DFT results

r2SCAN+rVV10 run on bare TiN(100), reaction CCTBA → Co2(CO)5(C6H10)* + CO* (CCTBA = dicobalt hexacarbonyl tert-butylacetylene) at a full inhibitor layer of aniline (bound by aniline → C6H6N* + ½ H2; 4.5 per nm²), 1.78 nm² cell (remark: not checked against measurements; from a constrained structure, not a true saddle) finished: apparent activation energy relative to the separated reactants = 4.45 eV, activation barrier from the adsorbed state = 5.07 eV, inhibitor-induced shift in transition-state energy (inhibited minus uninhibited surface, each at its best site) = 6.42 eV
r2SCAN+rVV10 run on hydrogen-terminated silicon (110) surface with one H atom on each topmost Si, reaction MoCl5 → MoCl4* + Cl* (opening one of the surface's Si-Si bonds), 1.25 nm² cell (remark: other bonds change too) finished: newly formed Mo-Si bond length in the product = 2.48 Å, newly formed Cl-Si bond length in the product = 2.16 Å
transition-state theory on r2SCAN+rVV10 run on clean Ru(0001) surface, HfCl4 adsorbed on a full inhibitor layer of octylphosphonic acid (bound by OctPO3H2 → PC8H18O3* + ½ H2; 5.7 per nm²), less one molecule per cell,, 1.57 nm² cell, gas at 10 Pa (remark: not checked against measurements; the adsorbed precursor has a lower state, perhaps behind a barrier; the reference layer relaxed to a lower form; with estimated vibrations) finished: log10 θ_eq of the intact molecule at 250 °C, neglecting reactions = -7.4
transition-state theory on optB88-vdW//r2SCAN+rVV10 run on clean Cu(111) surface, reaction Ru(tmm)(CO)3 → Ru(tmm)(CO)2* + CO* (Ru(tmm)(CO)3 = tricarbonyl(trimethylenemethane)ruthenium) at a full inhibitor layer of p-toluidine (bound by toluidine → C7H8N* + ½ H2; 4.0 per nm²), 1.48 nm² cell, gas at 10 Pa (remark: not checked against measurements; a surface atom is drawn up, over an unknown barrier; an unconfirmed saddle; the inhibitors move aside, over an unknown barrier; the product can fall back, so it assumes a further step that takes 1 s; with estimated vibrations) finished: log₁₀ of the net reaction rate per surface site (s⁻¹) at 150 °C, side reactions ignored = -24.2, log₁₀ of the net reaction rate per surface site (s⁻¹) at 250 °C, side reactions ignored = -22.1, log₁₀ of the net reaction rate per surface site (s⁻¹) at 350 °C, side reactions ignored = -20.7
transition-state theory on r2SCAN+rVV10 run on clean W(110) surface, reaction C8H20NSi* → CH2* + C7H18NSi* at a full inhibitor layer of (tert-butyl)(dimethylamino)dimethylsilane (bound by SiMe2(tBu)(NMe2) → SiC8H20N* + ½ H2; 2.0 per nm²), 1.48 nm² cell (remark: this method missed its lab check on layers' densities and losses; with estimated vibrations) finished: Arrhenius E_a,fwd at 250 °C = 0.35 eV, logarithmic forward prefactor log10(ν_f/s⁻¹) at 250 °C = 13.1, log10 of the forward reaction rate constant in s⁻¹, T = 250 °C = 9.7, log10 of forward reaction events per site per second at 250 °C, disregarding the reverse reaction = 9.7
r2SCAN+rVV10 run on Si0.5Ge0.5(100) surface in which each Si–Ge dimer has OH on Si and H on Ge, with the OH alternating between the two sides of the row, reaction O-[C3H9Si]* + Hf(NMe2)4 → O-Hf(NMe2)3* + [C3H9Si]NMe2 (Hf(NMe2)4 = tetrakis(dimethylamido)hafnium) at a full inhibitor layer of (dimethylamino)trimethylsilane (bound by SiMe3(NMe2) + H* → SiC3H9* + C2H7N; 3.3 per nm²), 1.22 nm² cell (remark: not checked against measurements; from a constrained structure, not a true saddle; one random arrangement of the alloy) finished: apparent activation energy relative to the separated reactants = 2.54 eV, activation barrier from the adsorbed state = 3.16 eV
transition-state theory on ωB97M-V//r2SCAN+rVV10 run on non-crystalline HfO2 with 6.7 surface OH groups per square nanometer, trimethylgallium adsorbed on a full inhibitor layer of (dimethylamino)trimethylsilane (bound by SiMe3(NMe2) + H* → SiC3H9* + C2H7N; 2.5 per nm²), less one molecule per cell,, 1.19 nm² cell, gas at 10 Pa (remark: not checked against measurements; one patch of a glass that a learned potential made; with estimated vibrations) finished: log10 θ_eq of the intact molecule at 250 °C, neglecting reactions = -4.6
r2SCAN+rVV10 run on clean Mo(110) surface, reaction [C8H17O3P]H* + MoCl5 → [C8H17O3P]MoCl4* + HCl at a full inhibitor layer of octylphosphonic acid (bound by OctPO3H2 → PC8H18O3* + ½ H2; 5.9 per nm²), less one molecule per cell,, 1.54 nm² cell (remark: not checked against measurements; a higher saddle may lie on the way; from a constrained structure, not a true saddle; the adsorbed precursor is ionized, so this holds only at about one per cell; the reference layer relaxed to a lower form) finished: activation barrier from the adsorbed state = 1.01 eV